{"formula": "LuPd4", "sg": "I4/m", "xc": "HSE06 hybrid DFT", "lowest zone-center optical phonon frequency (negative if imaginary) [cm-1]": 103.2}
{"formula": "V₄WCr₃N₄", "sg": "Amm2", "xc": "DFT (PBEsol)", "lowest zone-center optical phonon frequency (negative if imaginary) [cm-1]": 143.1}
{"formula": "SrNi₂SiGe", "sg": "I4mm", "xc": "MACE-MPA-0 (machine-learned potential)", "lowest zone-center optical phonon frequency (negative if imaginary) [cm-1]": 79.02}
{"formula": "AuCuIn₂Bi₄", "sg": "P3m1", "xc": "PET-MAD-S 1.6 (machine-learned potential)", "lowest zone-center optical phonon frequency (negative if imaginary) [cm-1]": 34.42}
{"formula": "Ti6Sc2N", "sg": "P-3m1", "xc": "HSE03", "lowest zone-center optical phonon frequency (negative if imaginary) [cm-1]": 130.1}
{"formula": "Mn₃Fe₃Ga₂", "sg": "Pmmm", "xc": "MACE-MPA-0 (machine-learned potential)", "lowest zone-center optical phonon frequency (negative if imaginary) [cm-1]": 108.2}
{"formula": "Mo₃Ir₂Ni", "sg": "P6̄m2", "xc": "PET-OMat-S (machine-learned potential)", "lowest zone-center optical phonon frequency (negative if imaginary) [cm-1]": 62.61}
{"formula": "La₂W", "sg": "I4/mmm", "xc": "DFT (PBEsol)", "lowest zone-center optical phonon frequency (negative if imaginary) [cm-1]": -66.42}
{"formula": "C₁₀H₂CuF₁₂O₄", "sg": "P1̄", "xc": "rVV10", "lowest zone-center optical phonon frequency (negative if imaginary) [cm-1]": 28.57}
{"formula": "Lu5BiSe4", "sg": "Immm", "xc": "DFT (PBEsol)", "lowest zone-center optical phonon frequency (negative if imaginary) [cm-1]": 33.57}
{"formula": "Zr3TiSe8", "sg": "Cmmm", "xc": "MACE-MPA-0 (machine-learned potential)", "lowest zone-center optical phonon frequency (negative if imaginary) [cm-1]": 12.67}
{"formula": "YTlSeTe", "sg": "P6̄m2", "xc": "DFT (PBEsol)", "lowest zone-center optical phonon frequency (negative if imaginary) [cm-1]": 35.88}